La3YPt8 [No. 8], platinum-site copper (CuPt) (site 1 of 4), 1 in 24 | HSE06 hybrid DFT | density of states within about 0.4 eV of the Fermi level 0.355 states/eV per atom
BeGeAs2 [I-42d], (110) surface, 11.4 Å film | r2SCAN meta-GGA | ionization energy 5.25 eV